DFT results

With PET-MAD-S 1.6 (machine-learned potential), we obtain for TaNb₄N₅ in No. 8 (-3% axial strain in the [001] direction) a volume of 11 Å³ per atom.

With DFT-LDA, we obtain for α-GaAsO4 in P3121 (remark: doubtful) a hole mass (harmonic mean over directions) of 6.547 m_e.

Calculations on Al₂CO in No. 115 with PBE+D3(BJ) yield a density of 3.057 g/cm³ and a mean distance to the nearest neighbour of 1.928 Å. Experimentally, Al2CO (wurtzite type, P63mc) has a density of 3.09 g/cm³ (X-ray density, x-ray diffraction).

Calculations on Nb₂ZrTiO₈ in No. 25 with GGA-PBEsol yield a lattice constant a of 3.505 Å, a lattice constant b of 3.506 Å, a lattice constant c of 10.13 Å, a density of 6.041 g/cm³ and a mean distance to the nearest neighbour of 2.003 Å.

With HSE06@PBE, we obtain for Sn2Ge3SeTe4 in Cm a computed smallest direct gap of 0.517 eV.

Calculations on Zn₂GaAl₃O₈ in No. 8 (-1% axial strain in the [001] direction) with vdW-DF-C09 yield a computed band gap of 2.2 eV.

With DFT-LDA, we obtain for GeC₃O₈ in No. 5 (+1% axial strain in the [100] direction) a mean electron mass of 1.01 electron masses.

Calculations on HfTaNbC₃ in No. 156 with MACE-MPA-0 (machine-learned potential) yield a shear modulus (Hill average) of 208.6 GPa, a Young's modulus (Hill average) of 517.2 GPa, an elastic constant C11 of 593.6 GPa, an elastic constant C12 of 181.8 GPa, an elastic constant C13 of 209.6 GPa and an elastic constant C33 of 590.9 GPa.

With r2SCAN meta-GGA, we obtain for Ca₇MnPt₂O₁₂ in No. 155 a net moment of 0.2 μB per atom.

Calculations on CoB₁₂C₂ in No. 166 with GGA-PBE yield an energy of formation of 0.1 eV per atom.

With GGA-PBEsol, we obtain for M'-YTaO₄ in No. 13 (ε_biax = -1.2% in the (001) plane) a longest distance from Y to its first shell of neighbours of 2.444 Å and a strain normal to the (001) plane of 0.827 %.

With rSCAN, we obtain for WMoO₆ in No. 4 a computed band gap of 1.6 eV.

With SevenNet-l3i5 (machine-learned potential), we obtain for Si a shear modulus (Hill average) of 48.17 GPa, a Young's modulus (Hill average) of 123.1 GPa, an elastic constant C11 of 141.9 GPa, an elastic constant C12 of 67.78 GPa, an elastic constant C44 of 57.41 GPa and a Poisson's ratio (Hill average) of 0.278. Experimentally, it has a shear modulus of 64 GPa (300 K), a Young's modulus of 165 GPa, a C11 of 165.8 GPa (cubic, 298 K), a C12 of 64 GPa (cubic, single crystal, 298 K), a C44 of 79.6 GPa (diamond, single crystal, pure) and a Poisson's ratio of 0.279.

With GGA-PBEsol, we obtain for PdNiGe₂ in No. 31 (ε_biax = +1.2% in the (001) plane) a volume of 15 Å³ per atom.

With MACE-MPA-0 (machine-learned potential), we obtain for PdAuSn₆Bi₂ in No. 5 a shear modulus (Hill average) of 9.63 GPa, a Young's modulus (Hill average) of 27.08 GPa, a Poisson's ratio (Hill average) of 0.407, a longitudinal speed of sound in a polycrystal of 2.615 km/s, a transverse speed of sound in a polycrystal of 1.037 km/s and an elastic Debye temperature of 117.2 K.

Calculations on Hg₂SSe in No. 115 (at the lattice parameters of Cd₂SSe) with SevenNet-0 (machine-learned potential) yield a shear modulus (Hill average) of 7.03 GPa, a Young's modulus (Hill average) of 20.18 GPa, an elastic constant C11 of 68.85 GPa, an elastic constant C12 of 37.41 GPa, an elastic constant C13 of 47.99 GPa and an elastic constant C33 of 59.70 GPa.

Calculations on Ta₂Nb₃N₅ in No. 166 with PET-OMat-S (machine-learned potential) yield a shear modulus (Hill average) of 67.49 GPa, a Young's modulus (Hill average) of 187.4 GPa, an elastic constant C11 of 376.5 GPa, an elastic constant C12 of 216.6 GPa, an elastic constant C13 of 258.1 GPa and an elastic constant C33 of 300.3 GPa.

With GGA-PBEsol, we obtain for NbVO₄ in No. 31 (+0.75% axial strain in the [010] direction) a lattice constant a of 2.978 Å, a lattice constant b of 9.436 Å, a lattice constant c of 4.652 Å, a density of 5.280 g/cm³, a mean distance to the nearest neighbour of 1.918 Å and a shortest distance from Nb to its first shell of neighbours of 1.864 Å.

Calculations on ZrSn₃S₈ in No. 166 (-3% [0001] uniaxial strain, lateral dimensions fixed) with GGA-PBE yield a computed smallest direct gap of 0.659 eV.

With r2SCAN meta-GGA, we obtain for δ′-NbN (+2.4% axial strain in the [0001] direction) a lowest optical phonon at the zone centre (negative if imaginary) of 173.2 cm⁻¹.

With PET-MAD-S 1.6 (machine-learned potential), we obtain for CaHgBiF in P4/nmm (remark: doubtful: it relaxed to a cell whose proportions differ from the given one's by over 8%) an energy of formation of -1.6 eV per atom.

With GGA-PBEsol, we obtain for CaAu₅ in No. 216 a density of states within about 0.2 eV of the Fermi level of 0.311 states/eV per atom.

Calculations on ZrNb₂N₃ in No. 164 with GGA-PBEsol yield a volume of 11 Å³ per atom.

With GGA-PBEsol, we obtain for Ba2Mn3As2O2 in I-4m2 (-3% uniaxial strain along [110]) a computed band gap of 0.0 eV.